Calculated properties

Task: estimate the LAK on r2SCAN geometries result for an O atom (bonded to 1 In, 1 Ga and 1 Zn; 2.86 Å from the defect) at an O vacancy holding one H (charge -1; as H on metal; the missing O was bonded to 3 In; nearest metals In at 1.9 Å, In at 1.9 Å, In at 2.0 Å, Zn at 2.9 Å and Ga at 3.5 Å) in amorphous InGaZnO4 (cooled at 3 K/ps) (remark: such values missed their lab check; a learned potential made the glass; metals trap two of the electrons, and in HSE06 such forms are almost never as stable as charge +1; includes a lasting rearrangement of the glass).
Answer: C_Q (e²qQ/h) of ¹⁷O 4.60 MHz